Computed values

- bare NiSi(010), in the setting Pnma, whose b is the shortest axis, surface Ni atom (bonded to 4 Si, and to Xe of the adsorbate; 0.1 Å above the adsorbate-free surface's top heavy atom) beside reacted XeF2 (split into Xe (on Ni) and 2 × F (on Si)), coverage 0.89 per nm²: r²SCAN ΔSCF on r²SCAN+rVV10 geometries (remark: its lab check passed, but had no case like this; the thin slab distorts; the surface is metastable, as it has a lower form; other products may be lower) Ni 2p3/2 binding energy shift relative to the substrate peak -0.87 eV, Ni 2p3/2 BE shift from the substrate line (initial-state part only) -0.92 eV, final-state contribution to the Ni 2p3/2 core-level shift relative to the substrate peak 0.05 eV